DFT results

Task: estimate the r2SCAN meta-GGA result for Eu3Rh4Al12 [P63/mmc].
Answer: DOS(EF) 0.52 per eV per atom